1. rhombohedral Fe<sub>7</sub>Pt<sub>6</sub>(10-11) slab (space group R-3m), 4.1 Å thick film: r2SCAN net moment 1.9 μB/atom
2. tetragonal Rb<sub>2</sub>NaMnF<sub>6</sub>(100) slab (space group I4/mmm), 5.9 Å thick film: PBEsol net moment 0.4 μB/atom
3. orthorhombic Fe<sub>2</sub>MoMn (space group Immm): PBEsol net moment 1.2 μB/atom
4. Ba2CuGe2O7 (space group P-421m), (100) surface, 4.2 Å film: r²SCAN+rVV10 net moment 0.1 μB/atom
5. hexagonal ZrFe<sub>6</sub>Ge<sub>6</sub> (space group P6/mmm): r2SCAN (remark: not the ground state) net moment 1.1 μB/atom
6. tetragonal Na<sub>3</sub>CrO<sub>4</sub>(100) slab (space group I-42m), 7.5 Å thick film: HSE06 net moment 0.1 μB/atom
7. tetragonal V<sub>4</sub>FeS<sub>4</sub> (space group I4/m): PBEsol net moment 0.2 μB/atom
8. rhombohedral Co<sub>2</sub>PtNi<sub>2</sub>(10-11) slab (space group R-3m), 8.9 Å thick film: LDA net moment 1.0 μB/atom
9. orthorhombic FeCo<sub>3</sub>Ge (space group Cmcm): HSE06 net moment 1.6 μB/atom
10. rhombohedral Ni<sub>3</sub>AgAl<sub>4</sub>(11-20) slab (space group R3m), 6.8 Å thick film: PBEsol net moment 0.2 μB/atom
11. tetragonal FeZn<sub>2</sub> (space group I4<sub>1</sub>/amd): HSEsol net moment 0.9 μB/atom
12. FrMnBr3 (space group P63/mmc): LDA+U+SOC (remark: not the ground state) net moment 1.0 μB/atom
13. monoclinic W<sub>2</sub>Co<sub>3</sub>Pt<sub>4</sub>(110) slab (space group C2/m), 10.3 Å thick film: vdW-DF2 net moment 0.3 μB/atom
14. Cu4MnNiGe2S8 (space group Amm2): HSE06 net moment 0.4 μB/atom
15. Ba2TiMnSe6 (space group P-3m1): PBEsol net moment 0.3 μB/atom
16. orthorhombic LaFeAl<sub>4</sub>(001) slab (space group Pmma), 6.9 Å thick film: r2SCAN net moment 0.4 μB/atom
17. hexagonal LiPrGe (space group P-62m): LDA net moment 0.7 μB/atom
18. orthorhombic Y<sub>2</sub>Co<sub>2</sub>Ga(100) slab (space group Cmmm), 7.4 Å thick film: HSE06 net moment 0.4 μB/atom
19. tetragonal U<sub>2</sub>Ir<sub>2</sub>Sn (space group P4/mbm): LDA net moment 0.3 μB/atom
20. orthorhombic Fe<sub>3</sub>RhPd<sub>2</sub> (space group Cmmm): MS1 net moment 1.8 μB/atom
21. cubic uranium antimonide(110) slab (space group Pm-3m), 13.0 Å thick film: PBEsol+SOC net moment 1.3 μB/atom
22. rhombohedral chromium aluminum carbide(11-20) slab (space group R-3m), 4.2 Å thick film: HSE12s net moment 1.6 μB/atom
23. tetragonal CoNi<sub>4</sub>(110) slab (space group I4/m), 3.9 Å thick film: r²SCAN+rVV10 net moment 1.1 μB/atom
24. orthorhombic yttrium orthoferrite(100) slab, 11.1 Å thick film: HSE06 (remark: doubtful: the run may have ended in a false, metastable or unconverged electronic or spin state) net moment 0.7 μB/atom
25. monoclinic Sc<sub>2</sub>MnCo<sub>2</sub>Al (space group C2/m): optB86b-vdW net moment 0.4 μB/atom
26. Fe2Pt2PdMn3 (space group C2/m): PBEsol net moment 2.0 μB/atom
27. orthorhombic Nb<sub>2</sub>TiVO<sub>8</sub> (space group Cmmm): optB86b-vdW+U net moment 0.2 μB/atom
28. orthorhombic Ni<sub>4</sub>Al(001) slab (space group Imma), 17.8 Å thick film: optPBE-vdW net moment 0.1 μB/atom
29. MnFe<sub>2</sub>Ge, (110)-cut slab, ca. 8 Å thick, outermost iron exchanged for cobalt: AM05 net moment 1.4 μB/atom
30. Ti<sub>2</sub>Co, (001)-cut slab, ~10 Å thick ({100} of the parent cubic lattice): MS-PBEl net moment 0.5 μB/atom
31. tetragonal CoAu<sub>8</sub>(100) slab (space group I4/mmm), 4.3 Å thick film: PBEsol (remark: not the ground state) net moment 0.2 μB/atom
32. FeSbO4 (space group Cmmm): PBEsol+U net moment 0.8 μB/atom